First-principles data

When monoclinic Ti2MnIn2S6 in C2/m is calculated with LAK, the net magnetic moment μ is 0.45 μB/atom.

We ran hybrid DFT (HSE06) on orthorhombic CoYb3 in Pnma and found that its DOS within ~0.4 eV of E_F is 0.473 states/eV per atom.